DFT results

formula & symmetry & system & functional & remark & defect formation enthalpy ΔHf [eV] \\
\hline
trigonal ordered Hg₀.₁₂₅Zn₀.₈₇₅S & P3m1 & neutral antisite mercury on the zinc sublattice (site 4 of 7), 48-atom cell, from the pure elements & HSE06 & doubtful: it includes the strain energy of another functional's geometry & 1.66 \\
triclinic AgCu₃In & P1̄ & neutral antisite copper on the indium sublattice, 30-atom cell, from the pure elements & PBEsol & - & 0.39 \\
tetragonal Zr₄MoIn₃ & P4/mmm & neutral antisite molybdenum on the zirconium sublattice (12-fold site), 32-atom cell, from the pure elements & PET-MAD-S 1.6 (machine-learned potential) & - & 2.09 \\
trigonal Mg₃Y₃Pt₂Cu & P31m & neutral antisite magnesium on the yttrium sublattice, 27-atom cell, from the pure elements & HSE06 & doubtful: it includes the strain energy of another functional's geometry & 0.92 \\
monoclinic CrHfCN & Cm & neutral chromium-site vacancy, 32-atom cell, from the pure elements & r²SCAN & - & 4.51 \\
trigonal ordered Hg₀.₂₅Zn₀.₇₅Se₀.₇₅Te₀.₂₅ & P3m1 & neutral selenium-site vacancy (site 3 of 3), 32-atom cell, from the pure elements & PBEsol & - & 3.79 \\
hexagonal Ti₂VC & P6₃/mmc & neutral carbon-site vacancy, 32-atom cell, from the pure elements & PET-MAD-S 1.6 (machine-learned potential) & - & 2.29 \\
Sn2Ge3SiN8 & Imm2 & neutral N vacancy (next to 2 Ge and 2 Sn), 28-atom cell, from the pure elements & WC & doubtful: it includes the strain energy of another functional's geometry & 1.53 \\
triclinic Ta₇VC₈ & P1̄ & neutral carbon-site vacancy (site 3 of 4), 32-atom cell, from the pure elements & MACE-MPA-0 (machine-learned potential) & - & 0.18 \\
monoclinic CaPt₃B & Pm & neutral antisite boron on the platinum sublattice (12-fold site), 30-atom cell, from the pure elements & PET-MAD-S 1.6 (machine-learned potential) & - & 2.43 \\
tetragonal NiAg₂Zn₅ & I4/mmm & neutral zinc-site vacancy (13-fold site), 32-atom cell, from the pure elements & r²SCAN+rVV10 & - & 0.16 \\
orthorhombic Ta₂Rh₅Ni & Pbam & neutral rhodium-site vacancy (site 3 of 3), 32-atom cell, from the pure elements & PBEsol & - & 2.80 \\
tetragonal MgLaPtGe₂ & I4̄m2 & neutral lanthanum-site vacancy, 25-atom cell, from the pure elements & r²SCAN+SOC & - & 4.45 \\
triclinic CsSnFBr₂ & P1̄ & neutral cesium-site vacancy, 30-atom cell, from the pure elements & SevenNet-l3i5 (machine-learned potential) & - & 3.17 \\
monoclinic ordered FeTe₁.₅Se₀.₅ & Pm & neutral antisite selenium on the tellurium sublattice (site 2 of 3), 24-atom cell, from the pure elements & LDA & doubtful: it includes the strain energy of another functional's geometry & -0.05 \\
tetragonal AuAg₂ & I4/mmm & neutral gold-site vacancy, 27-atom cell, Au-rich & HSE06 & doubtful: it includes the strain energy of another functional's geometry & 0.70 \\